{"compound": "Ru₂Pt₃", "space_group": "R3̄m, No. 166", "system": "+2.4% biaxial strain parallel to (0001), zero out-of-plane strain", "method": "PET-OMat-S (machine-learned potential)", "remark": "without LO-TO splitting", "maximum zone-center phonon frequency (no LO-TO splitting) [cm⁻¹]": 230}
{"compound": "Al₃GaS₄Se₂", "space_group": "Cm, No. 8", "method": "HSE06", "remark": "without LO-TO splitting", "maximum zone-center phonon frequency (no LO-TO splitting) [cm⁻¹]": 494}
{"compound": "HfTaPt₄", "space_group": "Pmmm, No. 47", "method": "HSE06", "remark": "without LO-TO splitting", "maximum zone-center phonon frequency (no LO-TO splitting) [cm⁻¹]": 184}
{"compound": "LuAl₂N₃", "space_group": "Imm2, No. 44", "method": "PET-OMat-S+D3(BJ) (machine-learned potential)", "remark": "without LO-TO splitting", "maximum zone-center phonon frequency (no LO-TO splitting) [cm⁻¹]": 704}
{"compound": "ilmenite-type calcium metastannate", "system": "uniaxially strained by -1% along [112̄0]", "method": "HSE06", "remark": "without LO-TO splitting", "maximum zone-center phonon frequency (no LO-TO splitting) [cm⁻¹]": 636}
{"compound": "Pt2Te", "space_group": "P63/mmc", "method": "r²SCAN", "remark": "without LO-TO splitting", "maximum zone-center phonon frequency (no LO-TO splitting) [cm⁻¹]": 165}
{"compound": "RhP", "space_group": "P63/mmc", "method": "r²SCAN", "remark": "without LO-TO splitting", "maximum zone-center phonon frequency (no LO-TO splitting) [cm⁻¹]": 332}
{"compound": "CuHg2GaTe4", "space_group": "I-42m", "method": "LDA", "remark": "without LO-TO splitting", "maximum zone-center phonon frequency (no LO-TO splitting) [cm⁻¹]": 194}
{"compound": "GaAlSSe₂", "space_group": "Cc, No. 9", "method": "PBEsol", "remark": "without LO-TO splitting", "maximum zone-center phonon frequency (no LO-TO splitting) [cm⁻¹]": 468}
{"compound": "ordered AlAs₀.₂₅Sb₀.₇₅", "space_group": "R3m, No. 160", "method": "r²SCAN", "remark": "without LO-TO splitting", "maximum zone-center phonon frequency (no LO-TO splitting) [cm⁻¹]": 359}
{"compound": "RbNaH₂Cl₄", "space_group": "I422, No. 97", "method": "SevenNet-0 (machine-learned potential)", "remark": "without LO-TO splitting", "maximum zone-center phonon frequency (no LO-TO splitting) [cm⁻¹]": 821}
{"compound": "HgAl₂", "space_group": "Fm3̄m, No. 225", "system": "keeping the AuAl₂ lattice", "method": "LDA", "remark": "without LO-TO splitting", "maximum zone-center phonon frequency (no LO-TO splitting) [cm⁻¹]": 289}
{"compound": "Nb2AlC", "space_group": "R-3m", "system": "+3% biaxial strain in the (0001) plane, other dimensions held", "method": "PET-MAD-S 1.6 (machine-learned potential)", "remark": "without LO-TO splitting", "maximum zone-center phonon frequency (no LO-TO splitting) [cm⁻¹]": 598}
{"compound": "Al₆Si₅", "space_group": "R3̄c, No. 167", "system": "under biaxial strain of -0.8% in the (0001) plane", "method": "PBEsol", "remark": "without LO-TO splitting", "maximum zone-center phonon frequency (no LO-TO splitting) [cm⁻¹]": 440}
{"compound": "ordered Ga₀.₅Al₀.₅O", "space_group": "R3̄m, No. 166", "system": "uniaxially strained by +2.4% along [11̄00]", "method": "rev-vdW-DF2", "remark": "without LO-TO splitting", "maximum zone-center phonon frequency (no LO-TO splitting) [cm⁻¹]": 685}
{"compound": "Ca₄PbO₅", "space_group": "I4, No. 79", "system": "keeping the Sr₄PbO₅ lattice", "method": "PBEsol", "remark": "without LO-TO splitting", "maximum zone-center phonon frequency (no LO-TO splitting) [cm⁻¹]": 341}
{"compound": "Ga3BP4", "space_group": "P-4m2", "method": "GFN1-xTB (tight binding)", "remark": "without LO-TO splitting", "maximum zone-center phonon frequency (no LO-TO splitting) [cm⁻¹]": 573}
{"compound": "ordered Mg₀.₂Zn₀.₈Se", "space_group": "I4̄m2, No. 119", "system": "under biaxial strain of -1.5% in the (001) plane", "method": "PBEsol", "remark": "without LO-TO splitting", "maximum zone-center phonon frequency (no LO-TO splitting) [cm⁻¹]": 342}
{"compound": "Al₄N₂PAs", "space_group": "I4̄, No. 82", "method": "PBEsol", "remark": "without LO-TO splitting", "maximum zone-center phonon frequency (no LO-TO splitting) [cm⁻¹]": 616}
{"compound": "RhPdZnAl", "space_group": "P4mm, No. 99", "system": "at 12 GPa", "method": "HISS", "remark": "without LO-TO splitting", "maximum zone-center phonon frequency (no LO-TO splitting) [cm⁻¹]": 373}
{"compound": "Y₄BiP₂Se", "space_group": "P2/m, No. 10", "method": "r²SCAN", "remark": "without LO-TO splitting", "maximum zone-center phonon frequency (no LO-TO splitting) [cm⁻¹]": 295}
{"compound": "GaAlS2Se", "space_group": "Cm", "system": "-0.5% biaxial strain in the (100) plane", "method": "PBEsol", "remark": "without LO-TO splitting", "maximum zone-center phonon frequency (no LO-TO splitting) [cm⁻¹]": 488}
{"compound": "Sn4CdS3Se2", "space_group": "I4mm", "system": "on the lattice of Pb4CdS3Se2", "method": "r²SCAN", "remark": "without LO-TO splitting", "maximum zone-center phonon frequency (no LO-TO splitting) [cm⁻¹]": 263}
{"compound": "La2Mn2O3Se2", "space_group": "I4/mmm", "method": "r²SCAN", "remark": "without LO-TO splitting", "maximum zone-center phonon frequency (no LO-TO splitting) [cm⁻¹]": 456}
{"compound": "LiGaGeSeS₃", "space_group": "P1, No. 1", "method": "PET-OMat-S+D3(BJ) (machine-learned potential)", "remark": "without LO-TO splitting", "maximum zone-center phonon frequency (no LO-TO splitting) [cm⁻¹]": 400}
{"compound": "CaCu2Sn2", "space_group": "C2/m", "method": "HSE06", "remark": "without LO-TO splitting", "maximum zone-center phonon frequency (no LO-TO splitting) [cm⁻¹]": 213}
{"compound": "SnGe₃Se₃Te", "space_group": "Pm, No. 6", "method": "rVV10", "remark": "without LO-TO splitting", "maximum zone-center phonon frequency (no LO-TO splitting) [cm⁻¹]": 204}
{"compound": "MgCd₃S₃Se", "space_group": "P3m1, No. 156", "method": "PET-MAD-S 1.6 (machine-learned potential)", "remark": "without LO-TO splitting", "maximum zone-center phonon frequency (no LO-TO splitting) [cm⁻¹]": 324}
{"compound": "CoZnSb", "space_group": "F4̄3m, No. 216", "method": "PBEsol", "remark": "without LO-TO splitting", "maximum zone-center phonon frequency (no LO-TO splitting) [cm⁻¹]": 227}
{"compound": "Ti₂VMoN₂", "space_group": "Imm2, No. 44", "system": "uniaxially strained by -2% along [001]", "method": "r²SCAN", "remark": "without LO-TO splitting", "maximum zone-center phonon frequency (no LO-TO splitting) [cm⁻¹]": 655}
{"compound": "Fr₂MoAgCl₆", "space_group": "Fm3̄m, No. 225", "method": "HSE06", "remark": "without LO-TO splitting", "maximum zone-center phonon frequency (no LO-TO splitting) [cm⁻¹]": 296}
{"compound": "Sc₃HfZr₂Ni₆", "space_group": "C2/m, No. 12", "method": "PBEsol", "remark": "without LO-TO splitting", "maximum zone-center phonon frequency (no LO-TO splitting) [cm⁻¹]": 241}